crystal & space group & method & theoretical band gap [eV] \\
\hline
Zr9YO20 & P1 & HSE & 2.19 \\
Cd2SbAs & P212121 & HSE & 0.44 \\
RhCuSe4 & P21/c & r²SCAN & 0.00 \\
MoO2 & I4/m & r²SCAN+U & 1.12 \\